Compound, Method, Remark, Result
O adlayer on a monolayer Ni film on the Cu(111) substrate, "r²SCAN (VASP, four layers)", -, adsorption energy E_ads of O at 1/4 monolayer -2.82 eV; work function change at 1/4 ML 0.80 eV
"Sn_Si at the a-Ti0.50Si0.50/Si contact (sample 9, plane 2, site 2, neighbours: 2 Ti, 4 Si)", "a tunnelling model on r²SCAN (VASP, relaxed, spin orbit: False)", -, common logarithm of the specific contact resistance ρc in Ω·cm² -9.34
Σ3(111) grain boundary in Ir with N at interstitial site 1, PET-MAD (a learned potential), -, average segregation energy per defect -0.87 eV; GB excess volume 1.09 Å
"Si migration along the Si¹⁺–O–Si³⁺ path at the Si(110)/SiO2 interface under +3.2% strain (model C, across 29, ∠Si–O–Si = 144°)", PET-MAD (a learned potential), -, form. energy w.r.t. the atom in c-Si 2.24 eV; migration energy barrier 1.81 eV
a Σ17(223) grain boundary in Cu with S in hole 3 and its roomy atom taken out and its tight atom taken out, PET-MAD (a learned potential), -, average segregation energy per defect -0.768 eV; GB excess volume 0.769 Å
O adlayer formed by exposing a monolayer of Pt on Ru(0001) to 100 langmuir of O2 at 300 K, kinetic Monte Carlo on the mean of r²SCAN and BEEF-vdW, -, O_ads coverage 0.00 ML
"Sb for Ge in plane 4 (site 3, with 1 Ge and 3 Si as neighbours) at a contact of amorphous Ti0.50(Si,Ge)0.50 on Si0.5Ge0.5, sample 6", "r²SCAN (VASP, relaxed, spin orbit: False)", -, segregation energy relative to the bulk -0.492 eV; electron injection barrier shift -0.608 eV; change in volume relative to the undoped structure 7.87 Å3
oxygen on a monolayer of Ni on Cu on Ru(0001) at -4.9% strain, r²SCAN (our DFT code), may be unconverged, work function change at 1/4 ML 0.74 eV
+8%-strained Ru(1 ML)/Ir(111) surface with adsorbed oxygen, r²SCAN (our DFT code), -, adsorption energy E_ads of O at 1/4 monolayer -3.32 eV; ω⊥ of adsorbed O at θ = 1/4 ML 405 cm-1
"Si-site Ga at the junction of amorphous Ti0.33(Si,Ge)0.67 with Si0.5Ge0.5 (sample no. 2, layer 4, site no. 1, local environment: 1 Ge, 3 Si)", "a tunnelling model on r²SCAN (VASP, unrelaxed, k points: 4)", -, common logarithm of the specific contact resistance ρc in Ω·cm² -9.41
"wide sample 3 of the Se-doped a-Ti0.50(Si,Ge)0.50/Si0.5Ge0.5 junction (dopant in place of Ge at film site 10, 6 Ti + 1 Ge coordination)", "r²SCAN (VASP, relaxed)", -, segregation energy relative to the bulk -2.70 eV; electron injection barrier shift 0.0109 eV; change in volume relative to the undoped structure -0.0444 Å3
"oxygen on a monolayer of Pd on Au(111), after 30 L of O2 at 400 K", the mean of r²SCAN and BEEF-vdW, -, differential O adsorption energy at the final coverage -1.25 eV; adsorption energy averaged over all adsorbed O atoms -1.32 eV